DFT results

DFT (r2SCAN) gives Ta6W in R-3 a bandwidth of hyperbolic dispersion of 0.00 eV and a mean imaginary dielectric constant ε₂ due to interband transitions at wavelengths of 800 to 2500 nm of 18.
DFT (r2SCAN) predicts that ZrFeAl in Amm2 has an average QTAIM charge of Zr of 1.19 e, an average QTAIM charge of Fe of -1.12 e and an average QTAIM charge of Al of -0.07 e.